First-principles data

[DFT-r2SCAN] wurtzite GaN (P6₃mc), beryllium in an interstitial position adjacent to scandium replacing gallium: pair binding energy (Sc(Ga)× + Beᵢ•• → (Sc(Ga)–Beᵢ)••, isolated defects minus complex) = 0.44 eV
[r²SCAN with HSE06 band edges] MgB₂C₂ (Cmce), carbon vacancy, Wyck. 8f, x/a = 0, y/b = 0.08, z/c = 0.77 (remark: further charges may be stable): emission bandwidth at 300 K for electron capture by a center of charge +2 = 0.29 eV
[DFT-r2SCAN] zincite (ZnO), lithium in an interstitial position adjacent to nitrogen replacing oxygen: pair binding energy (N(O)× + Liᵢ• → (N(O)–Liᵢ)•, isolated defects minus complex) = 0.10 eV, pair binding energy (N(O)′ + Liᵢ• → (N(O)–Liᵢ)×, isolated defects minus complex) = 0.64 eV
[DFT-HSE06] Be₃N₂ (101̄1) surface (P6₃/mmc), terminated by half a plane of N over 2 Be, from the bulk band edges: CBM depth below vacuum = 1.01 eV
[DFT-HSE06] KEr(SO₄)₂ (010) surface (P2₁/c), terminated by O over K, from the bulk band edges (remark: 4f levels left out): CBM depth below vacuum = -0.03 eV
[r²SCAN with HSE06 band edges] GaAlO₃ (R32), silicon replacing gallium, at the allowed chemical potentials that minimize its formation energy: E_form (EF at midgap) = 0.30 eV
[DFT-r2SCAN] Sc₀.₇₅Mg₀.₂₅Pd₃ (Pm3̄m), random solid solution: average volume per atom = 15.6 Å3/atom
[RPA+ on HSE06's orbitals] ZnS, Ga migration by the interstitial mechanism, zinc-blende, charge +1 (remark: this method missed its lab check): migration energy barrier for 3D percolation = 0.27 eV
[DFT-r2SCAN] BaY₂O₄ (Pnma), self-trapped electron polaron (remark: no self-trapped carrier was found): trapping energy = 0.00 eV
[DFT-r2SCAN] CoGe (011) surface (Pnma), terminated by Ge over Co: surface energy σ = 1.71 J/m2
[DFT-HSE06] Zn₂SnSiP₄ (I4̄), aluminum replacing silicon: transition level ε(0/−) measured from the VBM = 0.04 eV, transition level ε(0/−) measured down from the CBM = 1.91 eV
[DFT-r2SCAN] Y₂Mn₂B₂C (100) surface (C2/m), terminated by half a plane of C over Y: out-of-plane displacement of outer carbon atoms (positive away from the slab centre) = -0.26 Å